Computed values

DFT (r2SCAN) predicts that a (110)-oriented surface of Ta<sub>2</sub>WOs (space group Fm-3m, no. 225) has a work function of 4.8 eV.

DFT (r2SCAN) predicts that the (001) surface of LaMnRhSi2 (space group I-4m2) has a work function of 2.0 eV.

DFT (r2SCAN) gives the (021) surface of Y2FeCo2 (space group Cmce) a work function of 2.8 eV.

DFT (r2SCAN) predicts that a (10-11)-oriented surface of CaRh<sub>3</sub>B<sub>2</sub> (space group P6/mmm, no. 191) has a work function of 3.8 eV.

DFT (r2SCAN) gives a (130)-oriented surface of zirconium digermanide (ZrGe<sub>2</sub>) (space group Cmcm, no. 63) a work function of 4.2 eV.

DFT (r2SCAN) predicts that a (110)-oriented surface of NbCuSi (space group P4/nmm, no. 129) has a work function of 4.5 eV.

DFT (r2SCAN) gives the (112) surface of GdCoAl4 (space group Cmcm) a work function of 4.1 eV.

r2SCAN+rVV10 predicts that a (100)-oriented surface of CaPdSb (space group Pnma, no. 62) has a work function of 2.5 eV.